Calculated properties

Formula	Symmetry	Case	Functional	Result
Mn₂PCl	P3m1	ferromagnetic order	DFT (r2SCAN)	total magnetic moment per atom 1.80 μB per atom
Zr₂TiMoSi₈	P2	-	MACE-MPA-0 (machine-learned potential)	polycrystalline shear modulus in the Voigt-Reuss-Hill approximation 97.87 GPa; Young's modulus (Voigt–Reuss–Hill average) 245.9 GPa